Crystal & System & Functional & Remark & Result \\
\hline
(111) surface of iridium with 25% of its fcc hollows occupied by oxygen in a 2×2 superstructure & Cl atom (bonded to Nb, and to Ir of the surface; one of 2 alike) of intact adsorbed NbCl5, 0.98 nm⁻² coverage & RPBE ΔSCF on r²SCAN+rVV10 geometries & its lab check passed, but had no case like this; partly dissociated, with a bond stretched by over 18%; at best metastable, as a reacted form is lower; a bond of the surface opens & Cl 2p3/2 core-level binding energy relative to EF (calibrated against one experimental peak) 197.84 eV \\
hydroxylated hexagonal La₂O₃(0001) surface at a coverage of 10.0 OH nm⁻² & Cl atom (bonded to Mo; accepting an H bond from O) of intact adsorbed MoO2Cl2, 0.83 nm⁻² coverage & PBEsol ΔSCF on r²SCAN+rVV10 geometries & its lab check passed, but had no case like this; one of several forms of this termination; the surface is metastable, as it has a lower form; partly dissociated, with a bond stretched by over 18%; a bond of the surface opens; a little less sure, as it converged slowly & Cl 2p3/2 BE (vs. E_vac of the adsorbate-free surface, one-point calibration to experiment) 202.15 eV \\
Cu₂O(111) (clean surface) & Cl atom (in Cl4Si2; bonded to Si, and to Cu of the surface) of reacted Si2Cl6 (split into Cl4Si2 (on Cu and O) and 2 × Cl (on Cu)), 0.81 nm⁻² coverage & r²SCAN ΔSCF on r²SCAN+rVV10 geometries & its lab check passed, but had no case like this; another termination may be more stable; the surface is metastable, as it has a lower form; other products may be lower & Cl 2p3/2 BE (vs. E_vac of the adsorbate-free surface, one-point calibration to experiment) 205.10 eV \\
(2×1)-reconstructed Si(100) surface with one Si–OH and one Si–H per dimer, all Si–OH on the same side of the row & Cl atom (in a molecule with no bond to the surface; bonded to 3 F) of intact adsorbed ClF3, 0.85 nm⁻² coverage & HSE06 ΔSCF on r²SCAN+rVV10 geometries & the surface is metastable, as it has a lower form; at best metastable, as a reacted form is lower; less sure, as electrons probably drifted into a level that the hole pulls down; a charge-transfer final state, so the main line may lie higher; functionals disagree widely & Cl 2p3/2 BE (vs. E_vac of the adsorbate-free surface, one-point calibration to experiment) 207.94 eV \\
(0001) surface of β-Si₃N₄ with 6.0 F/nm² and 6.0 NH/nm² & Cl atom (bonded to Al; accepting an H bond from N) of intact adsorbed AlMe2Cl, 0.67 nm⁻² coverage & r²SCAN ΔSCF on r²SCAN+rVV10 geometries & its lab check passed, but had no case like this & Cl 2p3/2 BE (vs. E_vac of the adsorbate-free surface, one-point calibration to experiment) 204.03 eV \\
1L WS₂ covered by amorphous HfO₂ & added Cl atom (bonded to 2 Hf at 2.44 to 2.74 Å with an angle of 94°; 1.0 Å into the amorphous HfO2 from the interface) at an O dangling bond (backed by two Hf) with Cl in place of the O (charge 0; 1.0 Å into the amorphous HfO2 from the interface) in a stack & HSE06 ΔSCF on HSE06+D3(BJ) geometries & atoms' shifts narrowly missed their lab check; one small model of the interface & Cl 2p3/2 core binding energy relative to EV of monolayer WS₂, with one-line calibration to experiment 197.15 eV \\
clean monoclinic HfO₂(1̄11) slab & Cl atom (bonded to Mo, and to Hf of the surface; Cl-Mo 2.69 Å, Cl-surface Hf 2.54 Å) of intact adsorbed MoOCl4, 0.76 nm⁻² coverage & HSE06 ΔSCF on r²SCAN+rVV10 geometries & its lab check passed, but had no case like this & Cl 2p3/2 BE (vs. E_vac of the adsorbate-free surface, one-point calibration to experiment) 203.54 eV \\
pristine cobalt (0001) substrate & Cl atom (in Cl2Ti; bonded to Ti, and to Co of the surface; one of 2 alike) of the adsorbed product of the step TiCl3* → TiCl2* + Cl* (earlier: TiCl4 dissociates at its bond to Cl), 1.19 nm⁻² coverage & PBEsol ΔSCF on r²SCAN+rVV10 geometries & its lab check passed, but had no case like this; the product may have lower forms & Cl 2p3/2 core-level binding energy relative to EF (calibrated against one experimental peak) 198.54 eV \\
Ti₃AlC(001)/a-HfO₂/Ti₃AlC(001) stack & added Cl atom (bonded to 1 Al at 2.24 Å and 2 Hf at 2.59 to 2.63 Å; 1.9 Å into the amorphous HfO2 from the electrode's outer plane) at Cl on O's site (1.9 Å into the amorphous HfO2 from the electrode's outer plane) in a stack & LAK ΔSCF on r²SCAN geometries & atoms' shifts narrowly missed their lab check; one small model of the interface; the stack's own moments are left out; the oxide's binding energies are probably too high & Fermi-level-referenced Cl 2p3/2 binding energy (calibrated with one measured line) 200.52 eV \\
OH/H-terminated AlN(101̄0) (one OH on each top-layer Al, one H on each top-layer N) & Cl atom (bonded to Al; accepting an H bond from O) of intact adsorbed AlMe2Cl, 1.08 nm⁻² coverage & r²SCAN ΔSCF on r²SCAN+rVV10 geometries & its lab check passed, but had no case like this; the surface is metastable, as it has a lower form & Cl 2p3/2 BE (vs. E_vac of the adsorbate-free surface, one-point calibration to experiment) 203.45 eV \\
pristine rhodium (111) substrate & Cl atom (bonded to Mo, and to 2 Rh of the surface; one of 2 alike) of intact adsorbed MoOCl4, 1.01 nm⁻² coverage & r²SCAN ΔSCF on r²SCAN+rVV10 geometries & its lab check passed, but had no case like this; at best metastable, as a reacted form is lower & Cl 2p3/2 core-level binding energy relative to EF (calibrated against one experimental peak) 198.83 eV \\
InP(110) (clean surface) & Cl atom (bonded to P and In of the surface) of reacted ClF3 (split into Cl (on In and P), 2 × F (on In) and F (on P)), 0.68 nm⁻² coverage & PBEsol ΔSCF on r²SCAN+rVV10 geometries & its lab check passed, but had no case like this; other products may be lower & Cl 2p3/2 BE (vs. E_vac of the adsorbate-free surface, one-point calibration to experiment) 204.81 eV \\
hydroxylated bixbyite Y₂O₃(111) surface with 3.1 bridging OH groups per nm² & Cl atom (in Cl3Ti; bonded to Ti) of the adsorbed product of the step O-H* + TiCl4 → O-TiCl3* + HCl, 0.52 nm⁻² coverage & PBEsol ΔSCF on r²SCAN+rVV10 geometries & its lab check passed, but had no case like this; the product may have lower forms & Cl 2p3/2 BE (vs. E_vac of the adsorbate-free surface, one-point calibration to experiment) 201.99 eV \\
amorphous InGaZnO₄ with 6.9 OH groups/nm² & Cl atom (in Cl2Si; bonded to Si; one of 2 alike) of the adsorbed product of the step O-H* + O-SiCl3* → (O)2SiCl2* + HCl (earlier: SiCl4 binds at O-H and loses Cl as HCl), 0.86 nm⁻² coverage & PBEsol ΔSCF on r²SCAN+rVV10 geometries & its lab check passed, but had no case like this; one small patch, and a learned potential made the glass; the surface is metastable, as it has a lower form; the product may have lower forms & Cl 2p3/2 BE (vs. E_vac of the adsorbate-free surface, one-point calibration to experiment) 204.77 eV \\
pristine palladium (111) substrate & Cl atom (bonded to 3 Pd of the surface) of reacted HCl (split into Cl (on Pd) and H (on Pd)), 0.95 nm⁻² coverage & RPBE ΔSCF on r²SCAN+rVV10 geometries & other products may be lower & Cl 2p3/2 core-level binding energy relative to EF (calibrated against one experimental peak) 198.04 eV \\
clean CoSi₂(111) with the surface stacking sequence Si/Co/Si & Cl atom (in AlCl2; bonded to Al; one of 2 alike) of reacted AlMeCl2 (split into AlCl2 (on Co) and CH3 (on Si)), 0.91 nm⁻² coverage & RPBE ΔSCF on r²SCAN+rVV10 geometries & its lab check passed, but had no case like this; other products may be lower & Cl 2p3/2 core-level binding energy relative to EF (calibrated against one experimental peak) 198.31 eV \\
InAs(110) (clean surface) & Cl atom (in ClMoO2; bonded to Mo) of the adsorbed product of the step MoO2Cl2 → MoO2Cl* + Cl*, 0.64 nm⁻² coverage & r²SCAN ΔSCF on r²SCAN+rVV10 geometries & its lab check passed, but had no case like this; the product may have lower forms; less sure, as electrons probably drifted into a level that the hole pulls down & Cl 2p3/2 BE (vs. E_vac of the adsorbate-free surface, one-point calibration to experiment) 204.15 eV \\
hydroxyl-covered wurtzite-type ZnO(0001) bearing 5.6 bridge-bonded OH groups per square nanometer & Cl atom (bonded to Cl, and to O of the surface) of intact adsorbed Cl2, 0.92 nm⁻² coverage & HSE06 ΔSCF on r²SCAN+rVV10 geometries & its lab check passed, but had no case like this; the slab has an unscreened polarization field; partly dissociated, with a bond stretched by over 18%; the slab's own field lowers the top's lines by roughly 0.2 eV against the substrate's; at best metastable, as a reacted form is lower; a bond of the surface opens; less sure, as electrons probably drifted into a level that the hole pulls down & Cl 2p3/2 BE (vs. E_vac of the adsorbate-free surface, one-point calibration to experiment) 203.92 eV \\
bare Al(111) & Cl atom (bonded to Ta; Cl-Ta 2.43 Å) of intact adsorbed TaCl5, coverage 0.91 per nm² & PBEsol ΔSCF on r²SCAN+rVV10 geometries & its lab check passed, but had no case like this & Cl 2p3/2 core-level binding energy relative to EF (calibrated against one experimental peak) 198.28 eV \\
(2×1)-reconstructed Ge(100) surface with one Ge–OH and one Ge–H per dimer, all Ge–OH on the same side of the row & Cl atom (in Cl3Ti; bonded to Ti; one of 3 alike) of the adsorbed product of the step O-H* + TiCl4 → O-TiCl3* + HCl, 0.78 nm⁻² coverage & PBEsol ΔSCF on r²SCAN+rVV10 geometries & its lab check passed, but had no case like this; the product may have lower forms & Cl 2p3/2 BE (vs. E_vac of the adsorbate-free surface, one-point calibration to experiment) 203.70 eV \\
Ru(0001), with a quarter layer of O in hcp hollows (2×2) & Cl atom (in Cl4W; bonded to W, and to 2 Ru of the surface; Cl-W 2.57 Å, Cl-surface Ru 2.51 to 2.62 Å) of reacted WCl6 (split into Cl4W (on O and Ru) and 2 × Cl (on Ru)), coverage 0.99 per nm² & PBEsol ΔSCF on r²SCAN+rVV10 geometries & its lab check passed, but had no case like this; other products may be lower & Cl 2p3/2 core-level binding energy relative to EF (calibrated against one experimental peak) 199.05 eV \\
GaAs(110) (clean surface) & Cl atom (bonded to B; Cl-B 1.90 Å; one of 2 alike) of intact adsorbed BCl3, 0.74 nm⁻² coverage & PBEsol ΔSCF on r²SCAN+rVV10 geometries & its lab check passed, but had no case like this & Cl 2p3/2 BE (vs. E_vac of the adsorbate-free surface, one-point calibration to experiment) 204.25 eV \\
hydroxyl-terminated beta-Ga₂O₃ (010) surface carrying 5.8 OH/nm² at terminal sites and 5.8 OH/nm² at bridging sites & Cl atom (in Cl3Ti; bonded to Ti; one of 2 alike) of the adsorbed product of the step O-H* + TiCl4 → O-TiCl3* + HCl, 0.73 nm⁻² coverage & HSE06 ΔSCF on r²SCAN+rVV10 geometries & its lab check passed, but had no case like this; the product may have lower forms & Cl 2p3/2 BE (vs. E_vac of the adsorbate-free surface, one-point calibration to experiment) 203.66 eV \\
α-quartz SiO₂(0001) with a geminal silanol density of 9.7 nm⁻² & Cl atom (bonded to In; one of 3 alike) of intact adsorbed InCl3, 0.70 nm⁻² coverage & HSE06 ΔSCF on r²SCAN+rVV10 geometries & its lab check passed, but had no case like this & Cl 2p3/2 BE (vs. E_vac of the adsorbate-free surface, one-point calibration to experiment) 204.53 eV \\